Within DFT-r2SCAN, Al2CO (I-42d) is found to have a calculated VBM–CBM gap of 2.3 eV.
Within DFT-PBEsol, Hf3ZrSn2 (P-4m2) (-1.5% biaxial strain in the (001) plane, other dimensions held) is found to have an average DOS within approximately ±0.2 eV of the Fermi level of 0.636 states/eV per atom, a ΔE vs. the undeformed cell of 7.299 meV/atom and a mean in-plane stress (negative in compression) of -3.641 GPa.
Within DFT-HSE06, MoZr3Nb2N6 (P-6m2) is found to have a calculated VBM–CBM gap of 0.0 eV.
Li2HfBr6 (P-31m) was studied in MGGAC (remark: doubtful), where its CBM effective mass equals 3.08 mₑ.
Within DFT-HSE06, MnPb (P213) is found to have an atomic volume of 24 A^3/atom.
Within DFT-PBEsol, BiGaO3 (Cm) is found to have a static dielectric constant ε_0 of 49.
Sc2ZrZn (P4/mmm) was studied in rev-vdW-DF2, where its average DOS within approximately ±0.2 eV of the Fermi level equals 1.054 states/eV per atom.
PdP2O6 (Pmna) was studied in DFT-r2SCAN, where its softest optical mode frequency at q = 0 (negative if unstable) equals 43.74 cm⁻¹.